Calculated properties

Fe3CoB2 in Fmm2 / HSE06 / theoretical E_gap: 0.00 eV
Hg3MgZn3Se7 in P1 / PBEsol / formation energy per atom: -0.54 eV per atom
SrGeNb2O8 in C2/m, -1% biaxial strain in the (001) plane / PET-OMAD-S (machine-learned potential) / average volume per atom: 14.8 A^3/atom
Hf4CoAg in P4/mmm / r2SCAN+rVV10 / N(E) within ~0.4 eV of E_F: 0.610 states/eV per atom / spin polarization near E_F: -3.45 % / largest local magnetic moment (spin contribution): 1.380 Bohr magnetons